[r²SCAN] Sc3Co2Si2 (space group Pbcm, No. 57): per-atom electron population of the occupied Sc(3d) states = 1.8, centre of gravity of the occupied Sc 3d states with respect to the Fermi energy = -2.02 eV, per-atom electron population of the occupied Co(3d) states = 8.0, centre of gravity of the occupied Co 3d states with respect to the Fermi energy = -1.80 eV, per-atom electron population of the occupied Si(3p) states = 3.3, centre of gravity of the occupied Si 3p states with respect to the Fermi energy = -3.16 eV
[r2SCAN+rVV10] C18H34N4O6 (space group P-1, No. 2): per-atom electron population of the occupied N(2p) states = 3.8, VBM-referenced center of mass of the occupied N 2p partial DOS = -5.86 eV
[r²SCAN] Ba2AuSn2 (space group C2/m): per-atom electron population of the occupied Sn(5p) states = 3.6, centre of gravity of the occupied Sn 5p states with respect to the Fermi energy = -1.65 eV
[r²SCAN] CaYPdAu (space group Amm2): per-atom electron population of the occupied Y(4d) states = 2.0, centre of gravity of the occupied Y 4d states with respect to the Fermi energy = -2.21 eV, per-atom electron population of the occupied Pd(4d) states = 9.5, centre of gravity of the occupied Pd 4d states with respect to the Fermi energy = -3.06 eV, per-atom electron population of the occupied Au(5d) states = 9.7, centre of gravity of the occupied Au 5d states with respect to the Fermi energy = -5.12 eV
[r²SCAN] Sc6FeCu5 (space group Immm, No. 71): per-atom electron population of the occupied Sc(3d) states = 2.0, centre of gravity of the occupied Sc 3d states with respect to the Fermi energy = -1.81 eV, per-atom electron population of the occupied Fe(3d) states = 7.0, centre of gravity of the occupied Fe 3d states with respect to the Fermi energy = -1.34 eV, per-atom electron population of the occupied Cu(3d) states = 9.7, centre of gravity of the occupied Cu 3d states with respect to the Fermi energy = -3.36 eV
[r2SCAN+rVV10] C8H9BrOS (space group P-1): per-atom electron population of the occupied S(3p) states = 4.0, VBM-referenced center of mass of the occupied S 3p partial DOS = -2.38 eV, per-atom electron population of the occupied Br(4p) states = 5.1, VBM-referenced center of mass of the occupied Br 4p partial DOS = -2.60 eV
[r²SCAN] Ni12Sn3As (space group P4/mmm, No. 123): per-atom electron population of the occupied Ni(3d) states = 8.9, centre of gravity of the occupied Ni 3d states with respect to the Fermi energy = -1.91 eV, per-atom electron population of the occupied Sn(5s) states = 1.5, centre of gravity of the occupied Sn 5s states with respect to the Fermi energy = -8.68 eV, per-atom electron population of the occupied Sn(5p) states = 2.9, centre of gravity of the occupied Sn 5p states with respect to the Fermi energy = -4.69 eV
[r²SCAN] Ba2SmNbO6 (space group Fm-3m): per-atom electron population of the occupied Ba(5p) states = 5.9, VBM-referenced center of mass of the occupied Ba 5p partial DOS = -11.02 eV, per-atom electron population of the occupied Sm(5d) states = 1.4, VBM-referenced center of mass of the occupied Sm 5d partial DOS = -2.33 eV, per-atom electron population of the occupied Nb(4d) states = 2.5, VBM-referenced center of mass of the occupied Nb 4d partial DOS = -3.17 eV
[r²SCAN] Ca2LaZn4 (space group Immm, No. 71): per-atom electron population of the occupied La(5d) states = 2.9, centre of gravity of the occupied La 5d states with respect to the Fermi energy = -1.71 eV, per-atom electron population of the occupied La(4f) states = 0.2, centre of gravity of the occupied La 4f states with respect to the Fermi energy = -1.16 eV, per-atom electron population of the occupied Zn(3d) states = 10, centre of gravity of the occupied Zn 3d states with respect to the Fermi energy = -7.28 eV
[r²SCAN] BaAg4In2 (space group I4/mcm, No. 140): per-atom electron population of the occupied In(5p) states = 2.7, centre of gravity of the occupied In 5p states with respect to the Fermi energy = -2.33 eV
[r²SCAN] K2TlRh3F12 (space group R-3m, No. 166): per-atom electron population of the occupied Rh(4d) states = 7.1, VBM-referenced center of mass of the occupied Rh 4d partial DOS = -2.24 eV, per-atom electron population of the occupied F(2p) states = 5.6, VBM-referenced center of mass of the occupied F 2p partial DOS = -4.49 eV
[r2SCAN+rVV10] PbSn2I6 (space group R-3m): per-atom electron population of the occupied I(5p) states = 5.2, VBM-referenced center of mass of the occupied I 5p partial DOS = -2.06 eV
[r²SCAN] AgBiOTe (space group P4/nmm, No. 129): per-atom electron population of the occupied Ag(4d) states = 9.9, VBM-referenced center of mass of the occupied Ag 4d partial DOS = -4.49 eV, per-atom electron population of the occupied Bi(6s) states = 1.9, VBM-referenced center of mass of the occupied Bi 6s partial DOS = -10.53 eV, per-atom electron population of the occupied Bi(6p) states = 1.6, VBM-referenced center of mass of the occupied Bi 6p partial DOS = -4.82 eV
[r²SCAN] Ni4Sn3Sb9 (space group Cm, No. 8): per-atom electron population of the occupied Sb(5s) states = 1.7, centre of gravity of the occupied Sb 5s states with respect to the Fermi energy = -9.57 eV, per-atom electron population of the occupied Sb(5p) states = 3.3, centre of gravity of the occupied Sb 5p states with respect to the Fermi energy = -3.47 eV
[r²SCAN] La3IrIn5 (space group P-62m, No. 189): per-atom electron population of the occupied La(5d) states = 2.1, centre of gravity of the occupied La 5d states with respect to the Fermi energy = -1.88 eV, per-atom electron population of the occupied La(4f) states = 0.1, centre of gravity of the occupied La 4f states with respect to the Fermi energy = -1.48 eV, per-atom electron population of the occupied Ir(5d) states = 8.0, centre of gravity of the occupied Ir 5d states with respect to the Fermi energy = -2.30 eV
[r²SCAN] Ba3Pd8Au (space group R3m, No. 160): per-atom electron population of the occupied Ba(5p) states = 5.9, centre of gravity of the occupied Ba 5p states with respect to the Fermi energy = -13.03 eV, per-atom electron population of the occupied Pd(4d) states = 9.5, centre of gravity of the occupied Pd 4d states with respect to the Fermi energy = -2.22 eV, per-atom electron population of the occupied Au(5d) states = 9.8, centre of gravity of the occupied Au 5d states with respect to the Fermi energy = -3.59 eV
[r²SCAN] La2GaSn2 (space group C2/m, No. 12): per-atom electron population of the occupied La(5d) states = 2.1, centre of gravity of the occupied La 5d states with respect to the Fermi energy = -1.93 eV, per-atom electron population of the occupied La(4f) states = 0.1, centre of gravity of the occupied La 4f states with respect to the Fermi energy = -1.33 eV, per-atom electron population of the occupied Ga(4s) states = 1.1, centre of gravity of the occupied Ga 4s states with respect to the Fermi energy = -6.57 eV
[r2SCAN+rVV10] BaAuSn2As (space group Cmcm, No. 63): per-atom electron population of the occupied Sn(5p) states = 2.6, centre of gravity of the occupied Sn 5p states with respect to the Fermi energy = -3.63 eV, per-atom electron population of the occupied As(4s) states = 1.7, centre of gravity of the occupied As 4s states with respect to the Fermi energy = -10.19 eV, per-atom electron population of the occupied As(4p) states = 4.3, centre of gravity of the occupied As 4p states with respect to the Fermi energy = -2.03 eV
[r²SCAN] NaScB2O5 (space group P2_1/c, No. 14): per-atom electron population of the occupied Sc(3d) states = 1.1, VBM-referenced center of mass of the occupied Sc 3d partial DOS = -2.68 eV, per-atom electron population of the occupied B(2p) states = 1.1, VBM-referenced center of mass of the occupied B 2p partial DOS = -4.15 eV, per-atom electron population of the occupied O(2p) states = 5.0, VBM-referenced center of mass of the occupied O 2p partial DOS = -2.39 eV
[r2SCAN+rVV10] C12H10F3N3O (space group P-1, No. 2): per-atom electron population of the occupied N(2p) states = 3.5, VBM-referenced center of mass of the occupied N 2p partial DOS = -4.01 eV, per-atom electron population of the occupied F(2p) states = 5.2, VBM-referenced center of mass of the occupied F 2p partial DOS = -5.98 eV
[r2SCAN+U] RbK4Np3O12 (space group I4/mmm): per-atom electron population of the occupied Rb(4p) states = 5.9, VBM-referenced center of mass of the occupied Rb 4p partial DOS = -8.53 eV, per-atom electron population of the occupied K(3p) states = 6.0, VBM-referenced center of mass of the occupied K 3p partial DOS = -12.20 eV, per-atom electron population of the occupied Np(6d) states = 1.7, VBM-referenced center of mass of the occupied Np 6d partial DOS = -3.22 eV
[r2SCAN+rVV10] Rb6AuI3Cl2 (space group C2/m, No. 12): per-atom electron population of the occupied Cl(3p) states = 5.8, VBM-referenced center of mass of the occupied Cl 3p partial DOS = -1.76 eV
[r²SCAN] ScPd12Bi3 (space group P4/mmm): per-atom electron population of the occupied Bi(6p) states = 3.0, centre of gravity of the occupied Bi 6p states with respect to the Fermi energy = -4.75 eV
[r²SCAN] Sc3Rh4Ge (space group P4/mmm): per-atom electron population of the occupied Ge(4p) states = 2.9, centre of gravity of the occupied Ge 4p states with respect to the Fermi energy = -4.24 eV
[r²SCAN] CuCl (space group Fm-3m): per-atom electron population of the occupied Cu(3d) states = 9.9, VBM-referenced center of mass of the occupied Cu 3d partial DOS = -1.21 eV, per-atom electron population of the occupied Cl(3p) states = 5.6, VBM-referenced center of mass of the occupied Cl 3p partial DOS = -5.52 eV
[r2SCAN+rVV10] BaYNiSe3 (space group Cmcm): per-atom electron population of the occupied Ba(5p) states = 6.0, centre of gravity of the occupied Ba 5p states with respect to the Fermi energy = -13.64 eV, per-atom electron population of the occupied Y(4d) states = 2.0, per-atom electron population of the occupied Ni(3d) states = 8.8, centre of gravity of the occupied Ni 3d states with respect to the Fermi energy = -1.87 eV, per-atom electron population of the occupied Se(4p) states = 4.9
[r2SCAN+rVV10] Tl2Pb2US6 (space group C2/m, No. 12): per-atom electron population of the occupied Tl(6s) states = 1.9, VBM-referenced center of mass of the occupied Tl 6s partial DOS = -3.68 eV, per-atom electron population of the occupied Tl(6p) states = 0.9, per-atom electron population of the occupied Pb(6s) states = 1.9, VBM-referenced center of mass of the occupied Pb 6s partial DOS = -6.23 eV, per-atom electron population of the occupied Pb(6p) states = 1.5
[r²SCAN] GaAlSn (space group F-43m): per-atom electron population of the occupied Ga(4s) states = 1.4, centre of gravity of the occupied Ga 4s states with respect to the Fermi energy = -5.17 eV, per-atom electron population of the occupied Ga(4p) states = 1.7, centre of gravity of the occupied Ga 4p states with respect to the Fermi energy = -3.96 eV, per-atom electron population of the occupied Al(3p) states = 2.1, centre of gravity of the occupied Al 3p states with respect to the Fermi energy = -4.52 eV
[r²SCAN] Sr2Ti2Sb2OF2 (space group I4/mmm, No. 139): per-atom electron population of the occupied Ti(3d) states = 2.7, centre of gravity of the occupied Ti 3d states with respect to the Fermi energy = -2.49 eV, per-atom electron population of the occupied Sb(5s) states = 1.7, centre of gravity of the occupied Sb 5s states with respect to the Fermi energy = -9.55 eV, per-atom electron population of the occupied Sb(5p) states = 4.2, centre of gravity of the occupied Sb 5p states with respect to the Fermi energy = -2.55 eV
[r²SCAN] LaMgAg4In2 (space group R-3m, No. 166): per-atom electron population of the occupied La(5d) states = 2.2, centre of gravity of the occupied La 5d states with respect to the Fermi energy = -1.80 eV, per-atom electron population of the occupied La(4f) states = 0.1, centre of gravity of the occupied La 4f states with respect to the Fermi energy = -1.75 eV, per-atom electron population of the occupied Ag(4d) states = 9.8, centre of gravity of the occupied Ag 4d states with respect to the Fermi energy = -5.18 eV
[r2SCAN+rVV10] C9H10Br2O (space group P-1, No. 2): per-atom electron population of the occupied C(2p) states = 2.8, VBM-referenced center of mass of the occupied C 2p partial DOS = -4.94 eV, per-atom electron population of the occupied H(1s) states = 0.7, VBM-referenced center of mass of the occupied H 1s partial DOS = -5.38 eV, per-atom electron population of the occupied O(2p) states = 4.1, VBM-referenced center of mass of the occupied O 2p partial DOS = -4.62 eV
[r2SCAN+rVV10] VS2 (space group P-6m2, No. 187): per-atom electron population of the occupied V(3d) states = 3.8, VBM-referenced center of mass of the occupied V 3d partial DOS = -2.55 eV, per-atom electron population of the occupied S(3p) states = 4.4, VBM-referenced center of mass of the occupied S 3p partial DOS = -3.13 eV